Simulation summary

Lu2HgO4 (C2/m) | HSE06 hybrid DFT | calculated lowest direct bandgap 3.60 eV | calculated energy gap including spin-orbit interaction 3.56 eV
Bi2MgHfO6 (R3) | r2SCAN meta-GGA | calculated lowest direct bandgap 3.68 eV
SrCaYBiO6 (P-1) | HSE06 hybrid DFT | calculated lowest direct bandgap 3.97 eV
PbBi4Te7 (P-3m1) | HSE06 hybrid DFT | calculated lowest direct bandgap 0.74 eV | calculated energy gap including spin-orbit interaction 0.18 eV; vs experimental value: band gap 0.2 eV